formula	symmetry	theory	result
Na3Ni5O10Br2	P1	r2SCAN+rVV10	theoretical minimum direct band gap 0.66 eV
GdRh5H4	P1	r2SCAN	maximum magnetic moment on an individual atom 6.91 μB; μ_0M 0.73 T; magnitude of the spin polarization at the Fermi level 0.0 %; FM stabilisation energy against the most favourable competing order 0.0 meV per magnetic atom
CsVS2	P-1	r2SCAN+rVV10	ΔH_f -1.4 eV per atom
K4V5O14	C2	r2SCAN+rVV10	density ρ 2.93 g/cm³; formation energy with respect to competing phases 32 meV atom⁻¹; E_coh 5.53 eV per atom
V3Mn6AlSi2	Immm	r2SCAN	maximum magnetic moment on an individual atom 3.32 μB; μ_0M 1.00 T; magnitude of the spin polarization at the Fermi level 60 %
Be2GeSiN4	I-42m	r2SCANh	volume 9 A^3/atom
P3N5H4Br6	Cm	r2SCAN+D4	ΔH_f -0.4 eV per atom
Ca(OH)Cl·5H2O	C2	r2SCAN+D3	formation energy with respect to competing phases 29 meV atom⁻¹